Computed values

ωB97M-V//ωB97X-D3(BJ) predicts that gaseous IO2 (name: iodine dioxide) (remark: not checked against measurements) has an EA_v of 2.43 eV, an adiabatic EA of 2.63 eV and a vertical detachment energy of the anion of 2.72 eV.
CCSD(T)//ωB97X-D3(BJ) gives dissociative electron ionisation of an isolated NHCl molecule into NCl⁺, atomic hydrogen and 2 outgoing electrons (remark: not checked against measurements) a 0 K thermochemical threshold energy of 14.05 eV.
r2SCAN+rVV10 gives the reaction Si-O + H2O → Si-OH + H-O of one molecule with one Si-O bond in glassy Si₄O₅N₂ (mean of representative bonds, n = 3) (remark: barely checked against measurements; a learned potential made the glass; probably about 0.2 eV too low, to judge by coupled cluster on molecules; at some sites the attacked bond doesn't fully break; at some sites a higher saddle may lie on the way) an energy of the transition state with respect to the separated reactants (free molecule and glass) of 1.58 eV and an energy barrier relative to the most stable pre-reaction complex at the bond of 2.00 eV.
r2SCAN+rVV10 gives a single Ru adatom on Cu(100) under 1.5% of biaxial compression (remark: this method missed its lab check on metal adatoms) an energy change on adsorbing an isolated atom on the surface (negative if bound) of -3.835 eV.
rev-vdW-DF2 gives BOH adsorbed on W(110) a shortest B-W distance (adsorbate B, surface W) of 2.24 angstrom, a B–O bond length in the adsorbate of 1.37 angstrom and an O–H bond length in the adsorbate of 0.97 angstrom.
DFT (r2SCAN) predicts that an O atom (bonded to 2 In, 1 Ga and 1 Zn; to 1 In and 2 Ga without the defect; 3.83 Å from the defect) at interstitial H (charge -1; as a hydroxyl; nearest metals Ga at 2.4 Å, In at 2.4 Å, In at 2.7 Å, Ga at 2.9 Å and In at 2.9 Å) in amorphous In-Ga-Zn oxide (In:Ga:Zn = 5:1:3) (remark: such values missed their lab check; a learned potential made the glass; the structure isn't a minimum in HSE06; metals trap two of the electrons, and in HSE06 such forms are almost never as stable as charge +1; includes a lasting rearrangement of the glass) has an oxygen-17 quadrupolar coupling C_Q of 3.77 MHz and a η (EFG) of 0.62.
LAK on r2SCAN geometries gives the 24 Zn atoms in low-density amorphous structure of InGaZnO₄ at 5.53 grams per cubic centimetre (quenched, defect-free, sample ID 3) (remark: such values missed their lab check; a learned potential made the glass) a mean absolute ⁶⁷Zn quadrupolar coupling constant C_Q over all sites of 27.2 MHz, an average absolute ⁶⁷Zn NQCC (C_Q) across the 3 sites bonded to 3 O atoms of 53.2 MHz, an average absolute ⁶⁷Zn NQCC (C_Q) across the 17 sites bonded to 4 O atoms of 24.0 MHz and an average absolute ⁶⁷Zn NQCC (C_Q) across the 4 sites bonded to 5 O atoms of 21.2 MHz.
LAK on r2SCAN geometries predicts that InGaZnO₄:W (R3m, 11.1% substitution on the In site, [W] = 1.4×10²¹ cm⁻³) (non-SOC calculation, crystal with distinct Ga and Zn layers, ordered array of charge-neutral dopants, local symmetry C_s, undoped lattice constants from r2SCAN) (remark: not checked against measurements; dopant states pin the Fermi level, so the carrier count is an estimate) has a projection of the CBM state onto W of 6.4 % and a difference in conduction band edge energy between spin channels (minority minus majority) of 0.095 eV.